Calculated properties

compound & system & method & remark & electron affinity [eV] \\
\hline
Janus SSeSn & 2D sheet, 3L & LDA & doubtful & 5.98 \\